Simulation summary

When Pb substituting for Sc (site 2 of 2) in Sc4In2AlN7 (space group C2/m) (1 in 8) is calculated with PBEsol, the substitution energy is 7.21 eV.

When a neutral Pd vacancy in PdPt6Fe (space group P4/mmm, #123) (32-atom cell) is calculated with r2SCAN, the density of states within about 0.4 eV of the Fermi level is 0.930 states/eV per atom, the spin polarisation near the Fermi level is -7.49 % and the largest spin moment on one atom is 3.535 μB.

When ordered YTa0.5Nb1.5Ge2 (space group C222, #21) is calculated with PET-OMAD-S (machine-learned potential), the volume is 19.0 Å³/atom.

We ran BLYP on NbCaO3 (space group Pnma, #62) (remark: doubtful: it includes the strain energy of another functional's geometry) and found that its energy of formation is -3.01 eV/atom.

When a neutral Ga-on-Si antisite in PtGaSi (space group P4/nmm) (24-atom cell) is calculated with HSE06, the density of states within about 0.4 eV of the Fermi level is 0.297 states/eV per atom.

We ran r2SCAN on Sb substituting for Al in Al2Ru (space group I4/mmm, #139) (1 in 32) and found that its substitution energy is 2.40 eV.

We ran LDA on a neutral Ca antisite on the Sr site in IrCa2Sr (space group Cmcm, #63) (24-atom cell, from the pure elements) (remark: doubtful: it includes the strain energy of another functional's geometry) and found that its defect formation energy is 0.08 eV.

We ran HSE06 on the (010) surface of LaZn2GaAl (space group Imm2) (10.5 Å film) (remark: doubtful: it includes the strain energy of another functional's geometry) and found that its surface energy is 1.27 J/m2.

When Mn3Si4 (space group I4/mmm, #139) is calculated with HSEsol, the calculated band gap is 0.00 eV.

We ran PBEsol on Mo3Nb2Hf3C4 (space group P3m1, #156) and found that its energy of formation is -0.24 eV/atom.

We ran HSE06 on a (100)-oriented slab of Al8Ru (about 13 Å thick ({110} on the underlying cubic axes), with Co for the outermost Al) (remark: doubtful) and found that its work function is 4.22 eV.

We ran PBEsol on Hf substituting for Zr in ZrNi2Al5 (space group I4/mmm) (1 in 5) and found that its density of states within about 0.4 eV of the Fermi level is 0.313 states/eV per atom.